DFT results

r²SCAN+rVV10 run on triclinic PtRhSeBr5 (#2) finished: effective hole mass m_h* along the direction of largest mass = 4.01 m0, separation ΔE between the top valence band and the next lower band at the hole band edge = 0.28 eV, minimum energy separation to the next conduction band for states near the CBM = 0.16 eV, minimum VB1–VB2 splitting over states near the VBM = 0.08 eV, conduction-band effective mass in the lightest intralayer direction = 0.64 m0, in-plane electron effective mass anisotropy ratio (max/min) = 10.7
r²SCAN+rVV10 run on tetragonal Zr-Co-Ir-Bi compound Zr2CoIrBi2 (#115) finished: effective hole mass m_h* along the direction of largest mass = 0.91 m0, separation ΔE between the top valence band and the next lower band at the hole band edge = 0.00 eV, minimum energy separation to the next conduction band for states near the CBM = 0.68 eV, minimum VB1–VB2 splitting over states near the VBM = 0.00 eV, heavier-carrier mean m* = 1.38 m0
r²SCAN+rVV10 run on hexagonal NaNbN2 (sodium niobium nitride) (#194) finished: effective hole mass m_h* along the direction of largest mass = 1.06 m0, separation ΔE between the top valence band and the next lower band at the hole band edge = 0.00 eV, minimum energy separation to the next conduction band for states near the CBM = 0.33 eV, minimum VB1–VB2 splitting over states near the VBM = 0.00 eV
DFT (r2SCAN) run on monoclinic Cd2ZnTeO6 (#14) finished: effective hole mass m_h* along the direction of largest mass = 11.89 m0, separation ΔE between the top valence band and the next lower band at the hole band edge = 0.01 eV, minimum energy separation to the next conduction band for states near the CBM = 2.88 eV, minimum VB1–VB2 splitting over states near the VBM = 0.00 eV, absolute CBM offset between spin channels = 0.00 eV, magnitude of the exchange splitting of the valence band edge = 0.00 eV
r²SCAN+rVV10 run on orthorhombic TlInCl2 (thallium indium chloride) (#59) finished: effective hole mass m_h* along the direction of largest mass = 2.32 m0, separation ΔE between the top valence band and the next lower band at the hole band edge = 0.07 eV, minimum energy separation to the next conduction band for states near the CBM = 0.08 eV, minimum VB1–VB2 splitting over states near the VBM = 0.00 eV, avg. intralayer hole eff. mass = 0.34 m0
a calculation of effective masses (r²SCAN on HSE06's structure, without spin-orbit coupling) run on orthorhombic BaCa6O7 (barium calcium oxide) (#71) (remark: or more) finished: effective hole mass m_h* along the direction of largest mass = 50 m0
r²SCAN+rVV10 run on orthorhombic KCu2NbS4 (potassium copper niobium sulfide) (#40) finished: effective hole mass m_h* along the direction of largest mass = 4.74 m0, separation ΔE between the top valence band and the next lower band at the hole band edge = 0.61 eV, minimum energy separation to the next conduction band for states near the CBM = 0.00 eV, minimum VB1–VB2 splitting over states near the VBM = 0.04 eV
r²SCAN+rVV10 run on PbCN2 (C2/m) finished: effective hole mass m_h* along the direction of largest mass = 3.95 m0, separation ΔE between the top valence band and the next lower band at the hole band edge = 0.75 eV, minimum energy separation to the next conduction band for states near the CBM = 1.40 eV, minimum VB1–VB2 splitting over states near the VBM = 0.41 eV, smallest effective mass of holes parallel to the layers = 0.33 m0, hole mass anisotropy ratio m*_max/m*_min in the layer plane = 4.5
r²SCAN+rVV10 run on hexagonal MnTe (manganese telluride) (#194) finished: effective hole mass m_h* along the direction of largest mass = 0.67 m0, separation ΔE between the top valence band and the next lower band at the hole band edge = 0.00 eV, minimum energy separation to the next conduction band for states near the CBM = 0.22 eV, minimum VB1–VB2 splitting over states near the VBM = 0.00 eV; vs observed: MnTe (hexagonal, P63/mmc): hole mass 0.3 m_e (single crystal, 6e+18 carriers per cm³, 100 K, p-type, from thermopower and resistivity)
DFT (r2SCAN) run on Sn2SeI2 (R-3m) finished: effective hole mass m_h* along the direction of largest mass = 0.43 m0, separation ΔE between the top valence band and the next lower band at the hole band edge = 1.87 eV, minimum energy separation to the next conduction band for states near the CBM = 0.71 eV, minimum VB1–VB2 splitting over states near the VBM = 1.62 eV, ⟨m_h*⟩ parallel to the layers (r²SCAN) = 0.22 m0
r²SCAN+D3 run on BiI2Br (Pnma) (remark: or more) finished: effective hole mass m_h* along the direction of largest mass = 50 m0
DFT (r2SCAN) run on monoclinic Si2ON2 (#15) finished: effective hole mass m_h* along the direction of largest mass = 7.07 m0, separation ΔE between the top valence band and the next lower band at the hole band edge = 0.42 eV, minimum energy separation to the next conduction band for states near the CBM = 1.15 eV, minimum VB1–VB2 splitting over states near the VBM = 0.23 eV
DFT (r2SCAN) run on orthorhombic ordered Sn0.5Ge0.5I2 (#25) finished: effective hole mass m_h* along the direction of largest mass = 1.16 m0, separation ΔE between the top valence band and the next lower band at the hole band edge = 0.77 eV, minimum energy separation to the next conduction band for states near the CBM = 0.73 eV, minimum VB1–VB2 splitting over states near the VBM = 0.67 eV, absolute CBM offset between spin channels = 0.00 eV, magnitude of the exchange splitting of the valence band edge = 0.00 eV
DFT (r2SCAN) run on orthorhombic Ag2SrSiSe4 (#23) finished: effective hole mass m_h* along the direction of largest mass = 0.659 m0, separation ΔE between the top valence band and the next lower band at the hole band edge = 1.74 eV
DFT (r2SCAN) run on rhombohedral LuBr3 (lutetium bromide) (#148) finished: effective hole mass m_h* along the direction of largest mass = 3.51 m0, hole DOS mass = 2.20 m0, separation ΔE between the top valence band and the next lower band at the hole band edge = 0.14 eV, minimum VB1–VB2 splitting over states near the VBM = 0.05 eV
r²SCAN+rVV10 run on orthorhombic Bi2O2S (#58) finished: effective hole mass m_h* along the direction of largest mass = 19.62 m0, separation ΔE between the top valence band and the next lower band at the hole band edge = 0.04 eV, minimum energy separation to the next conduction band for states near the CBM = 0.62 eV, minimum VB1–VB2 splitting over states near the VBM = 0.00 eV, heavier-carrier mean m* = 1.04 m0
a calculation of effective masses (r²SCAN on HSE06's structure, without spin-orbit coupling) run on tetragonal CaTiN2 (calcium titanium nitride) (#129) finished: effective hole mass m_h* along the direction of largest mass = 1.76 m0, separation ΔE between the top valence band and the next lower band at the hole band edge = 0.00 eV, minimum energy separation to the next conduction band for states near the CBM = 1.67 eV, minimum VB1–VB2 splitting over states near the VBM = 0.00 eV
r²SCAN+rVV10 run on hexagonal MgTe (magnesium telluride) (#194) finished: effective hole mass m_h* along the direction of largest mass = 0.65 m0, separation ΔE between the top valence band and the next lower band at the hole band edge = 1.06 eV, minimum energy separation to the next conduction band for states near the CBM = 1.21 eV, minimum VB1–VB2 splitting over states near the VBM = 0.95 eV
a calculation of effective masses (r²SCAN on HSE06's structure, without spin-orbit coupling) run on CaHfN2 (P4/nmm) finished: effective hole mass m_h* along the direction of largest mass = 1.95 m0, separation ΔE between the top valence band and the next lower band at the hole band edge = 0.00 eV, minimum energy separation to the next conduction band for states near the CBM = 0.19 eV, minimum VB1–VB2 splitting over states near the VBM = 0.00 eV
r²SCAN+rVV10 run on AgInTe2 (I-42d) finished: effective hole mass m_h* along the direction of largest mass = 0.52 m0, separation ΔE between the top valence band and the next lower band at the hole band edge = 0.09 eV, minimum energy separation to the next conduction band for states near the CBM = 1.49 eV, minimum VB1–VB2 splitting over states near the VBM = 0.03 eV, absolute CBM offset between spin channels = 0.00 eV, magnitude of the exchange splitting of the valence band edge = 0.00 eV
r²SCAN+rVV10 run on orthorhombic InAlS3 (indium aluminum sulfide) (#36) finished: effective hole mass m_h* along the direction of largest mass = 3.34 m0, separation ΔE between the top valence band and the next lower band at the hole band edge = 0.47 eV, minimum energy separation to the next conduction band for states near the CBM = 0.81 eV, minimum VB1–VB2 splitting over states near the VBM = 0.06 eV, absolute CBM offset between spin channels = 0.00 eV, magnitude of the exchange splitting of the valence band edge = 0.00 eV
DFT (r2SCAN) run on rhombohedral CaIn2P2 (calcium indium phosphide) (#166) finished: effective hole mass m_h* along the direction of largest mass = 0.802 m0, separation ΔE between the top valence band and the next lower band at the hole band edge = 1.06 eV, heavier-carrier mean m* = 0.28 m0
r²SCAN+rVV10 run on hexagonal ordered Ge0.5Si0.5 (#186) finished: effective hole mass m_h* along the direction of largest mass = 0.56 m0, separation ΔE between the top valence band and the next lower band at the hole band edge = 0.00 eV, minimum energy separation to the next conduction band for states near the CBM = 0.04 eV, minimum VB1–VB2 splitting over states near the VBM = 0.00 eV, complexity factor N_v*K* for electrons = 17.2
r²SCAN+rVV10 run on tetragonal Cu2FeGaS4 (copper iron gallium sulfide) (#82) finished: effective hole mass m_h* along the direction of largest mass = 1.63 m0, separation ΔE between the top valence band and the next lower band at the hole band edge = 0.20 eV, minimum energy separation to the next conduction band for states near the CBM = 0.24 eV, minimum VB1–VB2 splitting over states near the VBM = 0.13 eV